Simulation summary

| Crystal | Space group | Theory | Result | experimental value |
|---|---|---|---|---|
| zinc-blende MgSe | F-43m | r2SCAN+rVV10, quasi-harmonic to first order | r²SCAN orientation-averaged coefficient of linear thermal expansion at 300 K 5.4 ×10⁻⁶ K⁻¹; average linear thermal expansion coefficient from 300 to 1000 K calculated with r2SCAN 6.2 ×10⁻⁶ K⁻¹; average Grüneisen parameter at 300 K (r2SCAN) 0.56 | - |
| KBa2LuSi2O8 | #15 | r2SCAN, quasi-harmonic to first order | r²SCAN orientation-averaged coefficient of linear thermal expansion at 300 K 12.5 ×10⁻⁶ K⁻¹; average linear thermal expansion coefficient from 300 to 1000 K calculated with r2SCAN 13.6 ×10⁻⁶ K⁻¹; average Grüneisen parameter at 300 K (r2SCAN) 1.57; isochoric temperature derivative of pressure at 300 K from r2SCAN 3.21 MPa/K | - |
| NaBaIrH6 | F-43m | r2SCAN, quasi-harmonic to first order | r²SCAN orientation-averaged coefficient of linear thermal expansion at 300 K 26.6 ×10⁻⁶ K⁻¹; average Grüneisen parameter at 300 K (r2SCAN) 1.68; isochoric temperature derivative of pressure at 300 K from r2SCAN 2.67 MPa/K | - |
| Li5NdB16O28 | #1 | r2SCAN, quasi-harmonic to first order | r²SCAN orientation-averaged coefficient of linear thermal expansion at 300 K 4.6 ×10⁻⁶ K⁻¹; average linear thermal expansion coefficient from 300 to 1000 K calculated with r2SCAN 6.4 ×10⁻⁶ K⁻¹; average Grüneisen parameter at 300 K (r2SCAN) 0.28; isochoric temperature derivative of pressure at 300 K from r2SCAN 0.63 MPa/K | - |
| LiNi2Ga3 | #164 | r2SCAN, quasi-harmonic to first order | r²SCAN orientation-averaged coefficient of linear thermal expansion at 300 K 19.1 ×10⁻⁶ K⁻¹; average Grüneisen parameter at 300 K (r2SCAN) 2.26; isochoric temperature derivative of pressure at 300 K from r2SCAN 6.99 MPa/K | - |
| LaTaO4 | C2/c | r2SCAN, quasi-harmonic to first order | r²SCAN orientation-averaged coefficient of linear thermal expansion at 300 K 9.8 ×10⁻⁶ K⁻¹; average linear thermal expansion coefficient from 300 to 1000 K calculated with r2SCAN 10.8 ×10⁻⁶ K⁻¹; average Grüneisen parameter at 300 K (r2SCAN) 1.64; isochoric temperature derivative of pressure at 300 K from r2SCAN 3.80 MPa/K | LaTaO4 (layered perovskite): linear thermal expansion coefficient 5.33 10⁻⁶/K (dilatometry) |
| BaEu2SiO5 | #140 | r2SCAN, quasi-harmonic to first order | r²SCAN orientation-averaged coefficient of linear thermal expansion at 300 K 15.5 ×10⁻⁶ K⁻¹; average linear thermal expansion coefficient from 300 to 1000 K calculated with r2SCAN 16.5 ×10⁻⁶ K⁻¹; average Grüneisen parameter at 300 K (r2SCAN) 1.93; isochoric temperature derivative of pressure at 300 K from r2SCAN 4.33 MPa/K | - |
| terbium orthophosphate | #14 | r2SCAN, quasi-harmonic to first order | r²SCAN orientation-averaged coefficient of linear thermal expansion at 300 K 7.6 ×10⁻⁶ K⁻¹; average linear thermal expansion coefficient from 300 to 1000 K calculated with r2SCAN 8.7 ×10⁻⁶ K⁻¹; average Grüneisen parameter at 300 K (r2SCAN) 1.26; isochoric temperature derivative of pressure at 300 K from r2SCAN 3.04 MPa/K | - |
| Ca2ErGa3 | #63 | r2SCAN, quasi-harmonic to first order | r²SCAN orientation-averaged coefficient of linear thermal expansion at 300 K 15.4 ×10⁻⁶ K⁻¹; average linear thermal expansion coefficient from 300 to 1000 K calculated with r2SCAN 16.1 ×10⁻⁶ K⁻¹; average Grüneisen parameter at 300 K (r2SCAN) 1.35; isochoric temperature derivative of pressure at 300 K from r2SCAN 2.20 MPa/K | - |
| KCuTe | #194 | r2SCAN+rVV10, quasi-harmonic to first order | r²SCAN orientation-averaged coefficient of linear thermal expansion at 300 K 20.8 ×10⁻⁶ K⁻¹; average Grüneisen parameter at 300 K (r2SCAN) 1.30; isochoric temperature derivative of pressure at 300 K from r2SCAN 1.86 MPa/K | - |
| LiScHf2N4 | #119 | r2SCAN, quasi-harmonic to first order | r²SCAN orientation-averaged coefficient of linear thermal expansion at 300 K 10.8 ×10⁻⁶ K⁻¹; average linear thermal expansion coefficient from 300 to 1000 K calculated with r2SCAN 12.0 ×10⁻⁶ K⁻¹; average Grüneisen parameter at 300 K (r2SCAN) 2.38 | - |
| Ag3Sn | #194 | r2SCAN, quasi-harmonic to first order | r²SCAN orientation-averaged coefficient of linear thermal expansion at 300 K 23.8 ×10⁻⁶ K⁻¹; average Grüneisen parameter at 300 K (r2SCAN) 2.83; isochoric temperature derivative of pressure at 300 K from r2SCAN 6.13 MPa/K | Ag3Sn (Pmmn): linear thermal expansion coefficient 21 10⁻⁶/K (298 to 333 K) |
| InSn7 | #215 | r2SCAN, quasi-harmonic to first order | r²SCAN orientation-averaged coefficient of linear thermal expansion at 300 K 6.5 ×10⁻⁶ K⁻¹; average linear thermal expansion coefficient from 300 to 1000 K calculated with r2SCAN 7.0 ×10⁻⁶ K⁻¹; average Grüneisen parameter at 300 K (r2SCAN) 0.69; isochoric temperature derivative of pressure at 300 K from r2SCAN 0.79 MPa/K | - |
| Pr2Ni5B4 | #12 | r2SCAN, quasi-harmonic to first order | r²SCAN orientation-averaged coefficient of linear thermal expansion at 300 K 9.1 ×10⁻⁶ K⁻¹; average linear thermal expansion coefficient from 300 to 1000 K calculated with r2SCAN 10.5 ×10⁻⁶ K⁻¹; average Grüneisen parameter at 300 K (r2SCAN) 1.49; isochoric temperature derivative of pressure at 300 K from r2SCAN 4.06 MPa/K | - |
| Tm2NiPd3In2 | #224 | r2SCAN, quasi-harmonic to first order | r²SCAN orientation-averaged coefficient of linear thermal expansion at 300 K 15.6 ×10⁻⁶ K⁻¹; average linear thermal expansion coefficient from 300 to 1000 K calculated with r2SCAN 15.9 ×10⁻⁶ K⁻¹; average Grüneisen parameter at 300 K (r2SCAN) 2.46; isochoric temperature derivative of pressure at 300 K from r2SCAN 5.57 MPa/K | - |